DFT results

Crystal	Space group	Case	Functional	Remark	Result	experiment
ThAgPO	P4/nmm, No. 129	-	r2SCAN	-	calculated minimum direct band gap 0.481 eV	-
(100) beta-gallium(III) oxide surface	-	6.1-Å-thick slab	MACE-MPA-0 (machine-learned potential)	-	surface energy σ 0.39 J m-2	-
auricupride (AuCu3)	-	neutral Cu vacancy, 32-atom simulation cell, Cu-rich chemical potentials	PBEsol	-	defect formation enthalpy ΔHf 0.94 eV	-
NaSr2O6Cl	Fm-3m, No. 225	-	HSE06@PBE	-	calculated band gap 3.18 eV	-
CsCl-type ScAg	-	Ag-site Mg, substituted fraction x = 1/16	PBEsol	-	D(E) averaged from about 0.4 eV below to about 0.4 eV above EF 1.046 states/eV per atom	-
(11-20) ordered GaP0.5Sb0.5 surface	P3m1, No. 156	8.1-Å-thick slab	PBE	-	calculated minimum direct band gap 1.382 eV	-
HfWTi2O8	Pm	Ta substituting for Ti (site 1 of 2), 1 in 8	r2SCAN	doubtful: it includes the strain energy of another functional's geometry	ΔE_sub 0.99 eV	-
cobalt aluminide	P-6m2, No. 187	-	MACE-MPA-0 (machine-learned potential)	-	volume per atom 12.1 Å³ per atom	-
Y3Lu2AlO9	P31m, No. 157	-	LDA (VWN)	doubtful	average electron effective mass 0.45 m_e	-
ordered Zr0.5Ti0.5O2	-	slab cut parallel to the (100) plane, ~8 Å thick	PBE+U	-	calculated minimum direct band gap 3.420 eV	-
(100) ordered Mg0.6Zn0.4O surface	C2/m, No. 12	12.8-Å-thick slab	rigid-ion Morse (force field)	-	surface energy σ 2.77 J m-2	-
(100) ordered Si1.5Ge0.5C surface	Imm2, No. 44	7.8-Å-thick slab	PBEsol	-	surface energy σ 1.64 J m-2	-
(100) SnBi surface	I-4m2, No. 119	12.4-Å-thick slab	r2SCAN	-	D(E) averaged from about 0.2 eV below to about 0.2 eV above EF 0.476 states/eV per atom	-
WTaS3Se	P3m1, No. 156	neutral Ta self-interstitial, 24-atom supercell	r²SCAN+D3(BJ)	-	largest displacement magnitude among host-lattice atoms 3.057 angstrom	-
(001) Ni3Al4 surface	C2/m, No. 12	13.5-Å-thick slab	PBEsol	-	calculated band gap 0.00 eV	-
CuBiOTe	P4/nmm	-	PBE	-	a-axis lattice constant 4.061 angstrom; length of lattice vector c 9.733 angstrom	a = 4.038, c = 9.518 Å (tetragonal layered, XRD refinement)
WS2	-	neutral W vacancy in a sheet, 36-atom cell	PBE	-	calculated maximum bandgap in the neighbourhood of the Fermi energy 0.858 eV; calculated electronic gap between occupied and empty levels 0.191 eV	-
roquesite (copper indium sulfide)	-	(110) surface plane, 7.8-Å-thick slab	r2SCAN	-	surface energy σ 0.52 J m-2	-
MgSn2GeO4	-	atomically thin sheet	LDA	-	calculated band gap 2.44 eV	-
Nb4Co4Sn3Pb	P-43m, No. 215	-	PBEsol	-	aggregate shear-wave velocity VS 2.912 km s⁻¹; elastic Debye temperature θD 374.8 K	-
beta-gallium(II) selenide	P6_3/mmc, No. 194	-	LDA	-	average electron effective mass 0.09 m_e	electron mass = 0.5 m_e (hexagonal, in the basal plane)
PdIn	P4/mmm, No. 123	In-site Hg, 25% Hg-doped, under +1% (001) epitaxial strain	r2SCAN	-	D(E) averaged from about 0.4 eV below to about 0.4 eV above EF 0.383 states/eV per atom	-
KAgBr2	P-3m1	-	PW91	-	volume per atom 30.5 Å³ per atom	-
CaMn2Sb2	P-3m1	Bi substituting for Sb, 1 in 12	PET-OMat-S (machine-learned potential)	-	ΔE_sub 0.50 eV	-
(11-20) cesium hexafluoroarsenate surface	R-3, No. 148	11.1-Å-thick slab	r2SCAN	-	average nearest-neighbor distance ⟨dNN⟩ 1.914 angstrom; film thickness measured between the outermost atomic centers 10.46 angstrom; shortest interatomic distance 1.736 angstrom	-
Mg2TiGeO6	R3, No. 146	-	PBE	-	calculated maximum bandgap in the neighbourhood of the Fermi energy 3.313 eV; calculated electronic gap between occupied and empty levels 3.313 eV	-
L10 NiFe	P4/mmm	(110) surface, 3.5 Å film	WC	-	net spin moment 1.79 μB per atom	-
Ge2PBr	Pmn21	sheet, 1 layer	LDA	-	electron affinity (EA) 4.33 eV	-
(110) L10 CoNi surface	P4/mmm, No. 123	6.9-Å-thick slab	PBEsol	-	average nearest-neighbor distance ⟨dNN⟩ 2.368 angstrom; film thickness measured between the outermost atomic centers 5.056 angstrom; shortest interatomic distance 2.352 angstrom	-
ordered Al0.5Ga0.5Te0.5Se0.5	-	atomically thin sheet	r2SCAN	doubtful	VBM depth below vacuum 5.38 eV	-
MnZnS2	P4/mmm, No. 123	-	PET-OMat-S (machine-learned potential)	-	heat of formation -0.52 eV per atom	-
ordered PtS0.5SeTe0.5	Pm, No. 6	-	PBE+D3(BJ)	-	D(E) averaged from about 0.4 eV below to about 0.4 eV above EF 0.292 states/eV per atom	-